First-principles data

At the DFT (PBEsol) level, an ultrathin sheet of LiSbSe2 shows a unit cell dimension a of 3.963 angstrom and a distance between the outermost atomic planes of 8.743 angstrom.
According to optB86b-vdW, the neutral copper interstitial (Cu_i) in marcasite-type FeSe2 (24-atom cell, Fe-rich growth conditions) (remark: doubtful: it includes the strain energy of another functional's geometry) has a formation energy E_f of 2.04 eV.
At the DFT (PBE) level, ordered Ga0.5Al0.5P (11-20) (space group R3m, No. 160) (d_slab = 5.8 Å) shows a surface energy per unit area of 0.88 J m-2.
At the AM05 level, intermetallic W6Re (space group P-1, No. 2) shows a density of states within about 0.4 eV of the Fermi energy of 0.624 states/eV per atom.
According to PET-OMAD-S (machine-learned potential), a neutral tellurium vacancy defect (VTe) in PbSnSTe (space group R3m, No. 160) (28 atoms per supercell, pure elements as reference) has a formation energy E_f of 1.73 eV.
At the MACE-MPA-0 (machine-learned potential) level, Hf3Rh3SiGe2 (space group P-6) shows a bulk modulus B of 181 GPa.
According to DFT (PBE), SnPbSeTe (100) (space group P4/nmm, No. 129) (d_slab = 6.6 Å) has a conduction band minimum below the vacuum level of 3.97 eV.
According to DFT (PBEsol), a (100) slab of CoP (cobalt phosphide) (approx. thickness 8 Å, B instead of the outermost P) has a mean nearest-neighbor separation of 2.105 angstrom, a distance between the outermost atomic planes of 5.545 angstrom and a substituent–host NN distance in the slab of 2.023 angstrom.